{"compound": "Ba7ZrN6", "space_group": "Pbcn", "method": "HSE06", "calculated band gap [eV]": 2.09}
{"compound": "Cu2HgSiS4", "space_group": "I-42m", "method": "r2SCAN", "calculated band gap [eV]": 0.70}